We ran mBEEF on Ta2TiSb [Ama2, orthorhombic] (remark: doubtful: it includes the strain energy of another functional's geometry) and found that its formation energy is -0.25 eV/atom.